DFT results

| crystal | space group | case | theory | remark | EA [eV] | measured |
|---|---|---|---|---|---|---|
| SrGeF6 | Fm-3m | (110) surface, 14.9 Å film | HISS | - | 2.3 | - |
| In$_{3}$GaPAs$_{3}$ | P3m1, No. 156 | (11$\bar{2}$0) surface plane, thickness t = 10.5 Å | r²SCAN+D4 | - | 3.9 | - |
| LaAgPb | P63mc | (11-20) surface, 4.9 Å film | SOGGA | - | 3.7 | - |
| Bi$_{2}$Sb$_{2}$S$_{3}$Te$_{3}$ | P2/m, No. 10 | two-dimensional structure, 1 monolayer | LDA | - | 5.0 | - |
| Ga$_{2}$BN$_{3}$ | Imm2, No. 44 | (100) surface plane, thickness t = 4.4 Å | GGA-PBEsol | - | 4.3 | - |
| HgNO3I | Pnma | sheet, 1 layer | PBEsol+D3(BJ) | - | 4.1 | - |
| MnC2O6 | R-3 | sheet, 4 layers | r²SCAN | - | 5.7 | - |
| TiO2-II | Pbcn | (110) surface, 3.5 Å film | GGA-PBEsol | - | 4.5 | TiO2 (phase not stated): electron affinity = 4.8 eV (single crystal, (110) face, derived from measured work function minus bulk Fermi level depth, UPS and conductivity) |
| Sr$_{2}$ScO$_{3}$Cl | P4/nmm, No. 129 | (100) surface plane, thickness t = 6.1 Å | HSE | - | 1.5 | - |
| Sr$_{2}$Nb$_{2}$O$_{7}$ | C2/m, No. 12 | (110) surface plane, thickness t = 16.9 Å | r²SCAN | - | 2.1 | - |
| Hf$_{2}$ZrSe$_{4}$Te$_{2}$ | Cm, No. 8 | two-dimensional structure, 2-layer slab | TASK | doubtful | 4.5 | - |
| Mg2Cd3Te5 | R3m | (11-20) surface, 4.6 Å film | r²SCAN | - | 3.1 | - |
| FrRb2TaTe4 | I-42m | (100) surface, 8.7 Å film | GGA-PBEsol | - | 3.4 | - |
| YHBrI | P6$_{3}$mc, No. 186 | two-dimensional structure, 2-layer slab | HISS | doubtful | 2.3 | - |
| Cs$_{2}$KRhF$_{6}$ | Fm$\bar{3}$m, No. 225 | (110) surface plane, thickness t = 9.6 Å | r²SCAN | - | 2.7 | - |
| ZnSn$_{3}$O$_{4}$ | - | two-dimensional structure | LAK | doubtful | 2.2 | - |
| CdHgS2 | R-3m | (10-10) surface, 5.9 Å film | r²SCAN+D3(BJ) | - | 4.0 | - |
| Cs2RbI3 | Immm | (100) surface, 5.3 Å film | HSE | - | 1.4 | - |
| BaSrCrO$_{4}$ | P2$_{1}$/m, No. 11 | (010) surface plane, thickness t = 11.5 Å | HSE | - | 1.7 | - |
| LiBaBi | P63/mmc | (11-20) surface, 12.4 Å film | sX-LDA | - | 3.1 | - |
| K2PdS2 | Cmc21 | (010) surface, 22.9 Å film | TASK | - | 2.1 | - |
| FeSO4 | Pmn21 | (100) surface, 11.9 Å film | HSE | not the ground state | 3.0 | - |
| SbAsO3 | P21/c | sheet, 3 layers | LDA | - | 2.5 | - |
| RhNbO$_{4}$ | P2/c, No. 13 | (001) surface plane, thickness t = 7.7 Å | r²SCAN | - | 5.6 | - |
| CuF$_{3}$ | - | neutral F-site vacancy (V$_\text{F}$) in a sheet, 32-atom host supercell | r²SCAN+D3(BJ)-ATM | doubtful | 8.7 | - |
| K$_{2}$MnCl$_{4}$Br$_{2}$ | I4/mmm, No. 139 | (101) surface plane, thickness t = 22.6 Å | vdW-DF2 | - | 5.7 | - |
| tetragonal scheelite BiVO$_{4}$ | - | (101) surface plane, thickness t = 14.0 Å | GGA-PBEsol | - | 3.7 | - |
| Cu$_{2}$CdSiS$_{2}$Se$_{2}$ | Fmm2, No. 42 | (110) surface plane, thickness t = 13.9 Å | r²SCAN | - | 4.8 | - |
| BaAgBi | P4/nmm, No. 129 | (100) surface plane, thickness t = 10.0 Å | r²SCAN | - | 2.8 | - |
| LaFAt$_{2}$ | R3m, No. 160 | two-dimensional structure, 3-layer slab | rVV10 | doubtful: the result may have an error that comes from the set-up or the analysis | 3.8 | - |
| Sc4GaN5 | Immm | (010) surface, 8.9 Å film | r²SCAN | - | 3.0 | - |
| RbGaSbH | P3m1 | (11-20) surface, 4.4 Å film | LDA | - | 2.5 | - |